When TaPbSe2 (space group P-6m2) is calculated with optB88-vdW (remark: doubtful), the density of states within about 0.4 eV of the Fermi level is 0.398 states/eV per atom.